Computed values

## antifluorite Mg2Sn (Fm-3m)
MACE-MPA-0 (machine-learned potential) results
lowest q = 0 optical phonon frequency ν_opt (minus sign if imaginary): 190.2 1/cm

## rutile TiO2
DFT-LDA results
heat of formation: -3.43 eV/atom
experiment: formation enthalpy = -218 kcal/mol (rutile)